Simulation summary

crystal  symmetry  case  theory  remark  result
ordered In0.25Al0.75N  #8  substitutional magnesium impurity at the indium site (MgIn)  r2SCAN with HSE06 band edges  further charges may be stable  unpaired electrons (charge 0) 1; unpaired electrons (charge -1) 0.00
Si2(CN2)N2  #41  silicon interstitial (Si_i)  r2SCAN with HSE06 band edges  further charges may be stable  unpaired electrons (charge +4) 0.00; unpaired electrons (charge +2) 0.00; unpaired electrons (charge 0) 0.00; unpaired electrons (charge -1) 1; unpaired electrons (charge -2) 0.00